amorphous SiO2 with 4.1 OH per nm², reaction OH* + APTES → C9H22NO3Si* + H2O (APTES = (3-aminopropyl)triethoxysilane), 1.45 nm² cell; ωB97M-V//r2SCAN+rVV10 (remark: r2SCAN+rVV10 missed its lab check on barriers; a lower path may exist; one patch of a glass that a learned potential made; the slab has a lower form); activation barrier (from the adsorbed state): 1.66 eV; transition-state energy (relative to the separated reactants): -0.10 eV
monoclinic InGaZnO₄ (IGZO) (P2/m, #10), indium monovacancy (VIn), Ga and Zn ordered in rows, charge -3, on the In site with 6 O at 2.15 to 2.21 Å, atom: In with 6 O at 2.06 to 2.32 Å, 3.2 Å from the defect; HSE06 ΔSCF on r2SCAN geometries (remark: such values missed their lab check, which had only other elements); core-level In 3d binding-energy shift (relative to the same site in the perfect crystal): -1.23 eV; core-level In 3d binding-energy shift (relative to the mean over In's sites in the perfect crystal): -1.25 eV